formula & space group & system & theory & result \\
\hline
Hf4CN3 & Cmmm, #65 & - & r2SCAN & longest Hf–neighbour distance in the first coordination sphere 2.298 Å \\
HfGeSi4N8 & Pm, #6 & uniaxial strain ε = +0.75% along [010] & PBEsol & longest Hf–neighbour distance in the first coordination sphere 2.035 Å; average lateral strain -0.157 % \\
HfZr2Nb2N5 & Cm & +1.5% uniaxial strain along [010] & PBEsol & longest Hf–neighbour distance in the first coordination sphere 2.283 Å; average lateral strain -0.413 % \\
Hf3ZrSe5Te3 & Pm, #6 & biaxially strained by -3% in the (001) plane & PBE+D3(BJ) & longest Hf–neighbour distance in the first coordination sphere 2.872 Å; (001) out-of-plane strain 1.502 % \\
Hf2TiRuN4 & Pmmm, #47 & at 4 GPa & PBE & longest Hf–neighbour distance in the first coordination sphere 2.222 Å; ΔV/V0 -1.423 % \\
HfVSiGe & Pmm2, #25 & biaxially strained by +3.6% in the (001) plane & PBEsol & longest Hf–neighbour distance in the first coordination sphere 3.068 Å; (001) out-of-plane strain -3.482 % \\
HfSnS4 & Cmmm & +2% biaxial strain in the (001) plane & PBE & longest Hf–neighbour distance in the first coordination sphere 2.642 Å; (001) out-of-plane strain -1.370 % \\
HfZr2TiSi4 & Pmm2, #25 & at 3 GPa & r2SCAN & longest Hf–neighbour distance in the first coordination sphere 3.092 Å; ΔV/V0 -2.462 % \\